First-principles data

At the DFT-PBEsol level, W3IrPt2 (space group P4/mmm) (remark: without LO-TO splitting) shows an ω_max(Γ) of 189 cm^-1.

According to DFT-PBEsol, CuAu-ordered copper indium sulfide (space group P-4m2) (+3% biaxial strain in (100), no Poisson relaxation) has a min. optical phonon freq. at Γ (imag. as negative) of 69.16 cm^-1.